Calculations on a $\mathrm{Hf_{Zn}}$ center in GaInZnO$_4$ (space group R3m, rhombohedral) (ordered model, charge +2, no free-carrier scattering, 1e20 defects/cm³) with r²SCAN + T-matrix and Boltzmann transport (remark: this method missed its lab check on dopants that give free carriers; the defect's scattering is probably a little low; the real, disordered material conducts heat much less well) yield a 300 K lattice thermal conductivity k$_{⊥c}$ of 20.9 W m⁻¹ K⁻¹ and a lattice contribution to the thermal conductivity in the c direction at 300 K of 16.6 W m⁻¹ K⁻¹.